{"formula": "a-InGaZnO₄ cooled at a rate of 270 × 10¹² K/s", "case": "O atom (neighbours Ga at 1.86 Å (which has 4 O), Zn at 1.96 Å (4 O), In at 2.31 Å (6 O), In at 2.35 Å (5 O)), pristine, quenched model 3, 1 eV broadening, energies calibrated against the measured ZnO peak", "xc": "LAK with a full core hole on r2SCAN geometries", "remark": "not checked against measurements; a learned potential made the glass", "peak cross-section of the O K-edge absorption (1st of 3 peaks) [Mb]": 1.14, "peak cross-section of the O K-edge absorption (2nd of 3 peaks) [Mb]": 0.44, "peak cross-section of the O K-edge absorption (3rd of 3 peaks) [Mb]": 0.34}
{"formula": "alpha-cristobalite SiO₂ (101) surface, single silanol coverage 4.9 /nm²", "case": "reaction O-InMe2* + O3 → O-InMe(CH2-OOOH)* (oxidant's insertion; following O-H* + InMe3 → O-InMe2* + CH4; the grafted In is bonded to one O and one OH of the surface), 1.63 nm² supercell", "xc": "r2SCAN+rVV10", "remark": "not checked against measurements; one determinant describes ozone poorly", "transition-state energy (relative to the separated reactants) [eV]": 0.27, "reverse barrier [eV]": 2.30}